Simulation summary

compound; system; theory; Br–H separation for the bond that undergoes scission in the reaction [Å]; Mayer bond order of the Br–H bond broken in the reaction; W–Br distance (bond formed in the reaction) [Å]; Mayer bond order of the new W–Br bond made by the reaction; W–H distance (bond formed in the reaction) [Å]; Mayer bond order of the new W–H bond made by the reaction
the reactant complex of the gas-phase oxidative addition W(CO)5 + HBr → WHBr(CO)5; singlet; ωB97X-D3(BJ); 1.43; 0.95; 2.72; 0.38; 3.37; 0.00